r²SCAN predicts that triclinic Be5K2H12 (P1) (ISPIN = 1) has a volume per atom of 10.3 Å³/atom.